r²SCAN run on amorphous In-Ga-Zn-O (In:Ga:Zn = 2:1:3), Zn atom (bonded to 5 O; to 4 O without the defect; 3.76 Å from the defect) at an O vacancy (charge +2; the missing O was bonded to 2 In and 2 Zn; nearest metals Zn at 1.8 Å, In at 2.6 Å, Zn at 2.6 Å, In at 2.7 Å and In at 3.4 Å) (remark: such values missed their lab check; a learned potential made the glass; includes a lasting rearrangement of the glass) finished: ⁶⁷Zn NMR quadrupolar coupling parameter C_Q = -13.1 MHz, asymmetry parameter η of the electric field gradient tensor = 0.64
LAK on r²SCAN geometries run on amorphous In-Ga-Zn-O (In:Ga:Zn = 3:2:1), Zn atom (bonded to 4 O; 2.09 Å from the defect) at an O vacancy (charge 0; the missing O was bonded to 1 In, 1 Ga and 1 Zn; nearest metals Zn at 2.1 Å, In at 2.3 Å, Ga at 2.5 Å, Ga at 2.6 Å and Zn at 3.2 Å) (remark: such values missed their lab check; a learned potential made the glass) finished: ⁶⁷Zn NMR quadrupolar coupling parameter C_Q = 32.1 MHz
LAK on r²SCAN geometries run on amorphous Ga-Zn mixed oxide with a molar Ga-to-Zn ratio of 5:1, Zn atom (with a share of the trapped electrons; neighbours O at 2.02, 2.02 and 2.03 Å; nearest metal Ga at 2.43 Å; 2.66 Å from the defect) at interstitial H (charge -1; as a hydroxyl; nearest metals Ga at 2.3 Å, Ga at 2.4 Å, Ga at 2.6 Å, Zn at 2.7 Å and Ga at 3.1 Å) (remark: such values missed their lab check; a learned potential made the glass; metals trap two of the electrons) finished: ⁶⁷Zn NMR quadrupolar coupling parameter C_Q = -21.6 MHz, asymmetry parameter η of the electric field gradient tensor = 0.19
r²SCAN run on amorphous In-Zn oxide (In:Zn = 1:2), Zn atom (bonded to 4 O; 3.68 Å from the defect) at an O vacancy holding two H (charge 0; as two H on metals; the missing O was bonded to 1 In and 3 Zn; nearest metals Zn at 1.8 Å, In at 1.8 Å, Zn at 2.2 Å, Zn at 2.7 Å and In at 3.2 Å) (remark: such values missed their lab check; a learned potential made the glass) finished: ⁶⁷Zn NMR quadrupolar coupling parameter C_Q = -19.3 MHz, asymmetry parameter η of the electric field gradient tensor = 0.23
LAK on r²SCAN geometries run on amorphous In-Zn oxide (In:Zn = 1:5), Zn atom (neighbours O at 1.93, 2.00 and 2.07 Å; H at 1.62 Å; nearest metal Zn at 2.57 Å; 1.62 Å from the defect) at an O vacancy holding one H (charge +1; as H on metal; the missing O was bonded to 4 Zn; nearest metals Zn at 1.9 Å, Zn at 2.0 Å, Zn at 2.1 Å, Zn at 3.1 Å and Zn at 3.1 Å) (remark: such values missed their lab check; a learned potential made the glass) finished: ⁶⁷Zn NMR quadrupolar coupling parameter C_Q = 19.0 MHz, asymmetry parameter η of the electric field gradient tensor = 0.32
HSE06 on r²SCAN geometries run on amorphous In-Ga-Zn-O (In:Ga:Zn = 1:3:2), Zn atom (bonded to 4 O at 1.92 to 2.01 Å), defect-free quenched configuration #8 (remark: such values missed their lab check; a learned potential made the glass) finished: ⁶⁷Zn NMR quadrupolar coupling parameter C_Q = 8.3 MHz
HSE06 on r²SCAN geometries run on amorphous Ga-Zn mixed oxide with a molar Ga-to-Zn ratio of 1:1, Zn atom (bonded to 4 O; to 5 O without the defect; 2.06 Å from the defect) at an O vacancy (charge +2; the missing O was bonded to 2 Ga and 1 Zn; nearest metals Zn at 2.1 Å, Ga at 2.1 Å, Ga at 2.5 Å, Ga at 3.1 Å and Ga at 3.7 Å) (remark: such values missed their lab check; a learned potential made the glass; includes a lasting rearrangement of the glass) finished: ⁶⁷Zn NMR quadrupolar coupling parameter C_Q = 19.5 MHz
LAK on r²SCAN geometries run on amorphous Ga-Zn mixed oxide with a molar Ga-to-Zn ratio of 2:1, Zn atom (bonded to 4 O; 3.78 Å from the defect) at interstitial H (charge +1; as a hydroxyl; nearest metals Ga at 2.3 Å, Ga at 2.4 Å, Ga at 2.6 Å, Ga at 3.3 Å and Ga at 3.3 Å) (remark: such values missed their lab check; a learned potential made the glass) finished: ⁶⁷Zn NMR quadrupolar coupling parameter C_Q = 44.6 MHz
LAK on r²SCAN geometries run on amorphous Ga-Zn mixed oxide with a molar Ga-to-Zn ratio of 1:2, Zn atom (bonded to 4 O; 3.05 Å from the defect) at an O vacancy (charge 0; the missing O was bonded to 4 Zn; nearest metals Zn at 1.7 Å, Zn at 1.8 Å, Zn at 2.0 Å, Zn at 3.1 Å and Zn at 3.3 Å) (remark: such values missed their lab check; a learned potential made the glass) finished: ⁶⁷Zn NMR quadrupolar coupling parameter C_Q = 18.8 MHz
LAK on r²SCAN geometries run on amorphous In-Zn oxide (In:Zn = 1:1), Zn atom (bonded to 3 O; to 4 O without the defect; 2.25 Å from the defect) at an O vacancy holding one H (charge -1; as H on metal; the missing O was bonded to 1 In and 3 Zn; nearest metals Zn at 2.2 Å, Zn at 2.2 Å, Zn at 2.2 Å, In at 2.3 Å and Zn at 2.7 Å) (remark: such values missed their lab check; a learned potential made the glass; it may ionize in a larger cell; metals trap two of the electrons, and in HSE06 such forms are almost never as stable as charge +1) finished: ⁶⁷Zn NMR quadrupolar coupling parameter C_Q = 21.7 MHz
r²SCAN run on amorphous Ga-Zn mixed oxide with a molar Ga-to-Zn ratio of 1:5, Zn atom (bonded to 4 O; 2.48 Å from the defect) at interstitial H (charge +1; as a hydroxyl; nearest metals Zn at 2.5 Å, Zn at 2.5 Å, Zn at 2.6 Å, Zn at 2.8 Å and Zn at 2.9 Å) (remark: such values missed their lab check; a learned potential made the glass; includes a lasting rearrangement of the glass; the sign means little, as η is near 1) finished: ⁶⁷Zn NMR quadrupolar coupling parameter C_Q = -14.4 MHz, asymmetry parameter η of the electric field gradient tensor = 0.91
HSE06 on r²SCAN geometries run on a-InGaZnO4 obtained at a quenching rate of 3 K ps⁻¹, Zn atom (bonded to 4 O; to 5 O without the defect; 3.83 Å from the defect) at an O vacancy holding two H (charge +2; as one H on metal and a hydroxyl; the missing O was bonded to 2 In and 2 Zn; nearest metals In at 2.1 Å, In at 2.1 Å, Zn at 2.2 Å, Zn at 2.5 Å and Ga at 3.4 Å) (remark: such values missed their lab check; a learned potential made the glass) finished: ⁶⁷Zn NMR quadrupolar coupling parameter C_Q = 33.0 MHz
r²SCAN run on amorphous In-Ga-Zn-O (In:Ga:Zn = 1:3:6), Zn atom (neighbours O at 1.92, 2.09 and 2.15 Å; H at 1.62 Å; nearest metal Ga at 2.85 Å; 1.62 Å from the defect) at an O vacancy holding one H (charge -1; as H on metal; the missing O was bonded to 3 In and 1 Zn; nearest metals In at 2.1 Å, Zn at 2.3 Å, In at 2.4 Å, In at 2.4 Å and In at 3.1 Å) (remark: such values missed their lab check; a learned potential made the glass; it may ionize in a larger cell; metals trap two of the electrons, and in HSE06 such forms are almost never as stable as charge +1) finished: ⁶⁷Zn NMR quadrupolar coupling parameter C_Q = 43.5 MHz, asymmetry parameter η of the electric field gradient tensor = 0.72
LAK on r²SCAN geometries run on amorphous In-Ga-Zn-O (In:Ga:Zn = 3:1:2), Zn atom (bonded to 4 O; 3.74 Å from the defect) at an O vacancy with one H 2.1 Å away (charge -1; as H on metal; the missing O was bonded to 3 In; the metals nearest to the vacant site are In at 1.8 Å, In at 2.1 Å, In at 2.5 Å, In at 3.7 Å and In at 3.7 Å) (remark: such values missed their lab check; a learned potential made the glass; the structure isn't a minimum in HSE06; it may ionize in a larger cell; metals trap two of the electrons, and in HSE06 such forms are almost never as stable as charge +1) finished: ⁶⁷Zn NMR quadrupolar coupling parameter C_Q = -30.0 MHz
LAK on r²SCAN geometries run on amorphous In-Ga-Zn-O (In:Ga:Zn = 3:1:1), Zn atom (bonded to 4 O; 3.66 Å from the defect) at interstitial H (charge -1; as H on metal; nearest metals Zn at 1.6 Å, In at 2.3 Å, In at 2.6 Å, Zn at 3.7 Å and Ga at 3.7 Å) (remark: such values missed their lab check; a learned potential made the glass; usually not the lowest form at this charge; includes a lasting rearrangement of the glass) finished: ⁶⁷Zn NMR quadrupolar coupling parameter C_Q = -31.5 MHz
LAK on r²SCAN geometries run on amorphous In-Ga-Zn-O (In:Ga:Zn = 2:3:1), Zn atom (bonded to 5 O; 3.81 Å from the defect) at interstitial H (charge -1; as H on metal; nearest metals Zn at 1.6 Å, Zn at 1.8 Å, In at 2.6 Å, Ga at 3.1 Å and Ga at 3.4 Å) (remark: such values missed their lab check; a learned potential made the glass; usually not the lowest form at this charge; includes a lasting rearrangement of the glass) finished: ⁶⁷Zn NMR quadrupolar coupling parameter C_Q = -16.1 MHz
LAK on r²SCAN geometries run on amorphous In-Ga-Zn-O (In:Ga:Zn = 1:1:2), Zn atom (bonded to 4 O; 3.55 Å from the defect) at an O vacancy with one H 4.3 Å away (charge -1; as H on metal; the missing O was bonded to 2 In and 2 Zn; the metals nearest to the vacant site are In at 1.7 Å, Zn at 1.9 Å, Zn at 2.0 Å, Zn at 2.6 Å and Zn at 3.3 Å) (remark: such values missed their lab check; a learned potential made the glass; it may ionize in a larger cell; metals trap two of the electrons, and in HSE06 such forms are almost never as stable as charge +1; includes a lasting rearrangement of the glass) finished: ⁶⁷Zn NMR quadrupolar coupling parameter C_Q = 12.8 MHz
HSE06 on r²SCAN geometries run on amorphous In-Ga-Zn oxide (In:Ga:Zn = 2:1:1), Zn atom (bonded to 5 O; 3.64 Å from the defect) at interstitial H (charge +1; as a hydroxyl; nearest metals Zn at 2.5 Å, In at 2.5 Å, Ga at 2.7 Å, In at 2.7 Å and In at 2.9 Å) (remark: such values missed their lab check; a learned potential made the glass; includes a lasting rearrangement of the glass) finished: ⁶⁷Zn NMR quadrupolar coupling parameter C_Q = 14.8 MHz
LAK on r²SCAN geometries run on amorphous In-Zn oxide (In:Zn = 2:1), Zn atom (bonded to 4 O; 2.95 Å from the defect) at interstitial H (charge -1; as a hydroxyl; nearest metals Zn at 2.5 Å, Zn at 2.6 Å, Zn at 2.6 Å, In at 2.7 Å and In at 2.8 Å) (remark: such values missed their lab check; a learned potential made the glass; it may ionize in a larger cell; metals trap two of the electrons, and in HSE06 such forms are almost never as stable as charge +1; the sign means little, as η is near 1) finished: ⁶⁷Zn NMR quadrupolar coupling parameter C_Q = 20.5 MHz
HSE06 on r²SCAN geometries run on amorphous In-Ga-Zn-O (In:Ga:Zn = 2:1:2), Zn atom (bonded to 4 O; 2.53 Å from the defect) at interstitial H (charge -1; as a hydroxyl; nearest metals Zn at 2.5 Å, In at 2.8 Å, In at 3.0 Å, In at 3.1 Å and Zn at 3.2 Å) (remark: such values missed their lab check; a learned potential made the glass; metals trap two of the electrons, and in HSE06 such forms are almost never as stable as charge +1) finished: ⁶⁷Zn NMR quadrupolar coupling parameter C_Q = -22.8 MHz
HSE06 on r²SCAN geometries run on amorphous In-Ga-Zn-O (In:Ga:Zn = 1:4:1), Zn atom (bonded to 5 O; 3.22 Å from the defect) at interstitial H (charge -1; as H on metal; nearest metals Ga at 1.5 Å, Ga at 2.6 Å, Ga at 2.6 Å, In at 2.9 Å and Zn at 3.2 Å) (remark: such values missed their lab check; a learned potential made the glass; usually not the lowest form at this charge; includes a lasting rearrangement of the glass) finished: ⁶⁷Zn NMR quadrupolar coupling parameter C_Q = 23.6 MHz
r²SCAN run on amorphous In-Ga-Zn-O (In:Ga:Zn = 5:1:6), Zn atom (bonded to 5 O; 3.57 Å from the defect) at an O vacancy holding one H (charge +1; as H on metal; the missing O was bonded to 3 In and 1 Zn; nearest metals Zn at 2.0 Å, In at 2.3 Å, In at 2.4 Å, In at 2.8 Å and In at 2.8 Å) (remark: such values missed their lab check; a learned potential made the glass; the sign means little, as η is near 1) finished: ⁶⁷Zn NMR quadrupolar coupling parameter C_Q = -17.9 MHz, asymmetry parameter η of the electric field gradient tensor = 1
LAK on r²SCAN geometries run on amorphous In-Ga-Zn-O (In:Ga:Zn = 4:1:1), Zn atom (bonded to 4 O; 2.12 Å from the defect) at an O vacancy holding one H (charge +1; as H on metal; the missing O was bonded to 2 In, 1 Ga and 1 Zn; nearest metals Ga at 1.6 Å, Zn at 2.1 Å, In at 2.4 Å, In at 2.5 Å and Ga at 3.2 Å) (remark: such values missed their lab check; a learned potential made the glass) finished: ⁶⁷Zn NMR quadrupolar coupling parameter C_Q = -29.8 MHz
r²SCAN run on amorphous In-Ga-Zn-O (In:Ga:Zn = 5:1:3), Zn atom (bonded to 4 O; 2.78 Å from the defect) at interstitial H (charge -1; as H on metal; nearest metals In at 1.8 Å, In at 1.9 Å, Zn at 2.8 Å, Ga at 2.9 Å and Zn at 3.2 Å) (remark: such values missed their lab check; a learned potential made the glass; usually not the lowest form at this charge) finished: ⁶⁷Zn NMR quadrupolar coupling parameter C_Q = -19.3 MHz, asymmetry parameter η of the electric field gradient tensor = 0.57